compound & space group & case & functional & remark & e²qQ/h for ¹⁷O [MHz] \\
\hline
monoclinic hafnium oxide & #14 & Ca_Hf–N_O pair, charge -2, spin 1/2, on the O site with 4 Hf at a mean 2.20 Å, about C1 symmetry, nucleus: O with 4 Hf at 2.11 to 2.30 Å, 2.6 Å from the atom with the most spin & DD-PBE0 on HSE06 geometries & the sign means little, as η is near 1 & -0.77 \\